Computed values

Q: What does r2SCAN+rVV10 on rev-vdW-DF2 geometries give for an ordered monolayer of the carboxylic acid C5H10O2 (R-COOH → RCOO* + H*, R = butyl, H* on a surface anion) on bare monoclinic ZrO2(001) (remark: not checked against measurements; the surface may rebuild to a lower form; a small difference, which magnifies errors; at one density or more, includes a rearrangement of the surface)?
A: The reaction energy per additional molecule as coverage goes from 2.48 to 3.73 nm⁻² (negative if favourable) is -2.3 eV.